Calculations on rhombohedral ZrHgO₃ (R3̄c) (temperature: 300) with Boltzmann equation in PET-MAD, on a structure that the potential relaxed and DFT didn't yield a Tr(κL)/3 at 300 K (BTE, ML interatomic potential) of 7.08 W/m·K, a lattice thermal conductivity (LTC) along the highest-LTC direction, MLFF-based BTE, 300 K of 7.17 W/m·K, a Boltzmann-transport lattice thermal conductivity κl along the poorest-conducting direction at 300 K from a machine-learned force field of 7.03 W/m·K, a lattice thermal conductivity anisotropy ratio κ_max/κ_min at 300 K (BTE, machine-learned potential) of 1.02, a mean lattice contribution to the thermal conductivity at 300 K with all elements monoisotopic (Boltzmann equation, machine-learnt potential) of 7.15 W/m·K and a MLIP-BTE average phonon linewidth normalized by frequency at 300 K of 2.6 %.

Calculations on monoclinic TaLuO₄ (C2/c) (temperature: 300) with Boltzmann equation in PET-MAD, on a structure that the potential relaxed and DFT didn't yield a Tr(κL)/3 at 300 K (BTE, ML interatomic potential) of 5.67 W/m·K, a lattice thermal conductivity (LTC) along the highest-LTC direction, MLFF-based BTE, 300 K of 6.96 W/m·K, a Boltzmann-transport lattice thermal conductivity κl along the poorest-conducting direction at 300 K from a machine-learned force field of 3.84 W/m·K, a lattice thermal conductivity anisotropy ratio κ_max/κ_min at 300 K (BTE, machine-learned potential) of 1.81, a mean lattice contribution to the thermal conductivity at 300 K with all elements monoisotopic (Boltzmann equation, machine-learnt potential) of 5.67 W/m·K and a MLIP-BTE average phonon linewidth normalized by frequency at 300 K of 2.3 %.

With Boltzmann equation in PET-MAD, on a structure that the potential relaxed and DFT didn't, we obtain for hexagonal KRbTe₂ (P6₃/mmc) (temperature: 300) a Tr(κL)/3 at 300 K (BTE, ML interatomic potential) of 0.71 W/m·K, a lattice thermal conductivity (LTC) along the highest-LTC direction, MLFF-based BTE, 300 K of 0.79 W/m·K, a Boltzmann-transport lattice thermal conductivity κl along the poorest-conducting direction at 300 K from a machine-learned force field of 0.57 W/m·K, a lattice thermal conductivity anisotropy ratio κ_max/κ_min at 300 K (BTE, machine-learned potential) of 1.37, a mean lattice contribution to the thermal conductivity at 300 K with all elements monoisotopic (Boltzmann equation, machine-learnt potential) of 0.72 W/m·K and a MLIP-BTE average phonon linewidth normalized by frequency at 300 K of 5.3 %.

With Boltzmann equation in PET-MAD, on a structure that the potential relaxed and DFT didn't, we obtain for tetragonal ZnSrF₄ (I4₁/a) (temperature: 300) a Tr(κL)/3 at 300 K (BTE, ML interatomic potential) of 1.45 W/m·K, a lattice thermal conductivity (LTC) along the highest-LTC direction, MLFF-based BTE, 300 K of 1.58 W/m·K, a Boltzmann-transport lattice thermal conductivity κl along the poorest-conducting direction at 300 K from a machine-learned force field of 1.18 W/m·K, a lattice thermal conductivity anisotropy ratio κ_max/κ_min at 300 K (BTE, machine-learned potential) of 1.33, a mean lattice contribution to the thermal conductivity at 300 K with all elements monoisotopic (Boltzmann equation, machine-learnt potential) of 1.45 W/m·K and a MLIP-BTE average phonon linewidth normalized by frequency at 300 K of 7.4 %.

With Boltzmann equation in PET-MAD, on a structure that the potential relaxed and DFT didn't, we obtain for cubic RuHfTe (F4̄3m) (temperature: 300) a Tr(κL)/3 at 300 K (BTE, ML interatomic potential) of 11.26 W/m·K, a lattice thermal conductivity (LTC) along the highest-LTC direction, MLFF-based BTE, 300 K of 11.26 W/m·K, a Boltzmann-transport lattice thermal conductivity κl along the poorest-conducting direction at 300 K from a machine-learned force field of 11.26 W/m·K, a lattice thermal conductivity anisotropy ratio κ_max/κ_min at 300 K (BTE, machine-learned potential) of 1.00, a mean lattice contribution to the thermal conductivity at 300 K with all elements monoisotopic (Boltzmann equation, machine-learnt potential) of 11.56 W/m·K and a MLIP-BTE average phonon linewidth normalized by frequency at 300 K of 0.8 %.

With Boltzmann equation in PET-OMAD, on a structure that the potential relaxed and DFT didn't, we obtain for PbBi2S4 (Pnma) (temperature: 300) a Tr(κL)/3 at 300 K (BTE, ML interatomic potential) of 0.72 W/m·K, a lattice thermal conductivity (LTC) along the highest-LTC direction, MLFF-based BTE, 300 K of 1.04 W/m·K, a Boltzmann-transport lattice thermal conductivity κl along the poorest-conducting direction at 300 K from a machine-learned force field of 0.55 W/m·K, a lattice thermal conductivity anisotropy ratio κ_max/κ_min at 300 K (BTE, machine-learned potential) of 1.89, a mean lattice contribution to the thermal conductivity at 300 K with all elements monoisotopic (Boltzmann equation, machine-learnt potential) of 0.72 W/m·K and a MLIP-BTE average phonon linewidth normalized by frequency at 300 K of 7.1 %.

Calculations on hexagonal AcYBr₆ (P6̄) (temperature: 300) with Boltzmann equation in PET-MAD, on a structure that the potential relaxed and DFT didn't yield a Tr(κL)/3 at 300 K (BTE, ML interatomic potential) of 0.88 W/m·K, a lattice thermal conductivity (LTC) along the highest-LTC direction, MLFF-based BTE, 300 K of 1.27 W/m·K, a Boltzmann-transport lattice thermal conductivity κl along the poorest-conducting direction at 300 K from a machine-learned force field of 0.68 W/m·K, a lattice thermal conductivity anisotropy ratio κ_max/κ_min at 300 K (BTE, machine-learned potential) of 1.88, a mean lattice contribution to the thermal conductivity at 300 K with all elements monoisotopic (Boltzmann equation, machine-learnt potential) of 0.88 W/m·K and a MLIP-BTE average phonon linewidth normalized by frequency at 300 K of 4.7 %.

Calculations on hexagonal CuCa₂PS (P6₃/mmc) (temperature: 300) with Boltzmann equation in PET-MAD, on a structure that the potential relaxed and DFT didn't yield a Tr(κL)/3 at 300 K (BTE, ML interatomic potential) of 6.78 W/m·K, a lattice thermal conductivity (LTC) along the highest-LTC direction, MLFF-based BTE, 300 K of 8.06 W/m·K, a Boltzmann-transport lattice thermal conductivity κl along the poorest-conducting direction at 300 K from a machine-learned force field of 4.22 W/m·K, a lattice thermal conductivity anisotropy ratio κ_max/κ_min at 300 K (BTE, machine-learned potential) of 1.91, a mean lattice contribution to the thermal conductivity at 300 K with all elements monoisotopic (Boltzmann equation, machine-learnt potential) of 6.96 W/m·K and a MLIP-BTE average phonon linewidth normalized by frequency at 300 K of 1.1 %.